With r2SCAN+rVV10, we obtain for the (10-10) surface of KGeP [P63mc] a surface energy of 0.63 J/m2.
Calculations on the (11-20) surface of ZnInON [P3m1] with r2SCAN+rVV10 yield a surface energy of 1.40 J/m2.
With r2SCAN+rVV10, we obtain for the (110) surface of Ag2InGaSe4 [I-4] (remark: perhaps lowered by a distortion) a surface energy of 0.70 J/m2.
Calculations on the (10-13) surface of Fe3Al2Si [P-3m1] with DFT-r2SCAN yield a surface energy of 1.83 J/m2.
With DFT-r2SCAN, we obtain for the (1 1 0) surface of Nb4CoSi [P4/mcc] (non-spin-polarized) a surface energy of 2.74 J/m2.
Calculations on the (1 1 0) surface of Ag2InGaTe4 [I-4] with DFT-r2SCAN yield a surface energy of 0.49 J/m2.
Calculations on the (100) surface of Ti3NbN4 [Pm-3m] with DFT-r2SCAN yield a surface energy of 1.49 J/m2.
Calculations on the (0 1 0) surface of orthorhombic Y2TiO5 with DFT-r2SCAN yield a surface energy of 1.17 J/m2.
Calculations on the (10-11) surface of YCo6P4 [P-6m2] with DFT-r2SCAN yield a surface energy of 1.79 J/m2.
With DFT-r2SCAN, we obtain for the (3 2 0) surface of YAlN2 [Pna21] a surface energy of 1.59 J/m2.
Calculations on the (10-12) surface of SrAuP [P63/mmc] with DFT-r2SCAN yield a surface energy of 0.72 J/m2.
Calculations on the (4 2 1) surface of MgPd2In3 [Cmcm] with DFT-r2SCAN yield a surface energy of 0.95 J/m2.